Computed values

| Crystal | System | Method | Remark | Result |
|---|---|---|---|---|
| rutile TiO2 with 1 Ga for Ti and 1 Sb for Ti in 16 formula units | lowest arrangement found, stress-free, space group Fmm2 | HSE06 on r²SCAN+rVV10 geometries | not checked against measurements | theoretical band gap 3.36 eV |
| amorphous InGaZnO_x (In/Ga/Zn molar ratio 1/4/1) | In atom (bonded to 5 O; to 6 O without the defect; 2.60 Å from the defect) at an O vacancy (charge 0; the missing O was bonded to 3 In and 1 Ga; nearest metals Ga at 1.6 Å, In at 1.8 Å, In at 2.6 Å, In at 2.7 Å and Ga at 3.2 Å) | r2SCAN | not checked against measurements; a learned potential made the glass; with the core hole its sign may differ | initial-state In 1s binding-energy shift (relative to its element's mean in the defect-free film) 0.00 eV; initial-state In 1s binding-energy shift (relative to the same atom without the defect) 0.30 eV |